Simulation summary

Compound & System & Functional & Remark & Result \\
\hline
a free-standing (111) film of 6 cation layers cut from monoclinic (P21/c) Hf0.5Zr0.5O2 & Hf and Zr in alternate planes, bare & r²SCAN+rVV10 & the same calculation in HSE06 missed its lab check; the k-mesh can miss a band edge & ionization energy from the bulk VBM averaged over both surfaces 7.30 eV \\
slab model of the monoclinic HfO$_{2}$ ($\bar{1}$01) surface (P21/c, free-standing, 8 cation layers) & relaxed in-plane lattice parameters, as-cut surface areas, clean surfaces & one-shot HSE06 on r²SCAN+rVV10 orbitals and geometries & not checked against measurements; the k-mesh can miss a band edge & mean ionization potential (IP) of the top and bottom surfaces 7.90 eV; electron affinity averaged over both surfaces 2.04 eV; theoretical E$_{gap}$ (counting any surface states) 5.86 eV \\
unsupported (100) nanosheet comprising 6 cationic layers of antipolar Pbca-ZrO$_{2}$ & hkl for a 10.1 × 5.3 × 5.1 Å cell, ε$_{biax}$ = +1.5%, bare & HSE06 on r²SCAN+rVV10 geometries & not checked against measurements; the k-mesh can miss a band edge & mean ionization potential (IP) of the top and bottom surfaces 8.12 eV; electron affinity averaged over both surfaces 3.11 eV; theoretical E$_{gap}$ (counting any surface states) 5.01 eV \\